1. MnAg2Zn4 (Cmmm): r2SCAN meta-GGA average partial charge on manganese by Bader partitioning 0.43 e, average partial charge on silver by Bader partitioning -0.11 e, average partial charge on zinc by Bader partitioning -0.05 e
2. rhombohedral KInAl2Cl8 (R-3): r2SCAN+rVV10 shifted to the HSE06 gap static refractive index n(0) 1.72, electronic dielectric constant 2.95, 589 nm refractive index 1.75, optical anisotropy Δn in the long-wavelength limit 0.007, optical anisotropy Δn (589 nm) 0.008, reciprocal dispersive power 32
3. orthorhombic LaCu5Au7 (Imm2): r2SCAN meta-GGA enthalpy of formation -0.3 eV per atom
4. triclinic AuAlTe2 (P1): r2SCAN+rVV10 enthalpy of formation -0.3 eV per atom